Computed values

| formula | symmetry | method | result |
|---|---|---|---|
| AsTe | Fm-3m, no. 225 | the RPA on a second structure type (on r2SCAN's orbitals) | RPA total energy of the zinc blende (B3) polymorph relative to this phase 434 meV/atom; magnitude of the RPA total-energy difference relative to the zincblende (B3) phase 434 meV/atom |
| rock-salt rubidium iodide | - | the RPA on a second structure type (on r2SCAN's orbitals) | RPA total energy of the zinc blende (B3) polymorph relative to this phase 153 meV/atom |